Calculated properties

Q: What does HSE06 on r²SCAN geometries give for F interstitial at the C-core 90° basal Shockley partial dislocation in C1 Si1 (space group P6<sub>3</sub>mc) (4H polytype, Burgers vector 1/3⟨1-100⟩, line along ⟨11-20⟩, glide plane (0001), core structure: glide set, with the double-period reconstruction, one defect per 12.3 Å of line) (remark: the same calculation in r2SCAN missed its lab check in Si)?
A: The E<sub>b</sub> to the dislocation (E<sub>b</sub> > 0 attractive), E<sub>F</sub> − E<sub>VBM</sub> = 0.49 eV is 2.76 eV and the E<sub>b</sub> to the dislocation (E<sub>b</sub> > 0 attractive), E<sub>F</sub> − E<sub>VBM</sub> = 2.91 eV is 1.70 eV.

Q: What does DFT (PBEsol) give for Ge_Ta at the 71° mixed 1/2⟨111⟩ dislocation in Ta (space group Im-3m) (1/2⟨111⟩(110) slip system, dislocation line along ⟨111⟩, one defect every 8.5 Å along the dislocation) (remark: the same calculation in r2SCAN missed its lab check)?
A: The defect–dislocation interaction energy, with attraction counted as positive is 0.91 eV.

Q: What does DFT (r2SCAN) give for interstitial Mg at the perfect 60° dislocation in Si (space group Fd-3m) (Burgers vector 1/2⟨110⟩, line along ⟨110⟩, glide plane (111), core structure: glide set, with a 5/7 ring and its core atoms paired along the line, one defect per 15.4 Å of line) (remark: this method missed its lab check; the clean dislocation would itself be charged)?
A: The E<sub>b</sub> to the dislocation (E<sub>b</sub> > 0 attractive), E<sub>F</sub> at midgap, q<sub>core</sub> = 0, q<sub>bulk</sub> = +2 is 1.41 eV.

Q: What does HSE06 on r²SCAN geometries give for O_i at the As core of the vacancy-type Frank partial in As1 Ga1 (space group F-43m) (b = 1/3⟨111⟩, ξ = ⟨110⟩, SF plane (111), best core geometry from the search, supercell length 16.0 Å per defect along the line) (remark: the same calculation in r2SCAN missed its lab check in Si)?
A: The E<sub>b</sub> to the dislocation (E<sub>b</sub> > 0 attractive), E<sub>F</sub> − E<sub>VBM</sub> = 0.26 eV is 1.67 eV and the E<sub>b</sub> to the dislocation (E<sub>b</sub> > 0 attractive), E<sub>F</sub> − E<sub>VBM</sub> = 1.22 eV is 1.50 eV.

Q: What does HSE06 on r²SCAN geometries give for interstitial Na at the Te core of the Frank partial of interstitial type in CdTe (space group F-43m) (Burgers vector 1/3⟨111⟩, line along ⟨110⟩, fault plane (111), lowest core structure found, one defect per 18.5 Å of line) (remark: the same calculation in r2SCAN missed its lab check in Si; the clean core has a lower form, which was corrected for; includes the potential of a charged line, which depends on the cell)?
A: The E<sub>b</sub> to the dislocation (E<sub>b</sub> > 0 attractive), E<sub>F</sub> − E<sub>VBM</sub> = 0.33 eV is 0.92 eV and the E<sub>b</sub> to the dislocation (E<sub>b</sub> > 0 attractive), E<sub>F</sub> − E<sub>VBM</sub> = 1.44 eV is 1.79 eV.

Q: What does r²SCAN on PBEsol geometries give for Mo solute substituting for Nb at the edge dislocation with Burgers vector 1/2⟨111⟩ in Nb (space group Im-3m) (1/2⟨111⟩(110) slip system, dislocation line along ⟨112⟩, one defect every 8.0 Å along the dislocation) (remark: this method missed its lab check in other metals; only the best place tried, as it's hardly bound or is repelled)?
A: The defect–dislocation interaction energy, with attraction counted as positive is 0.00 eV.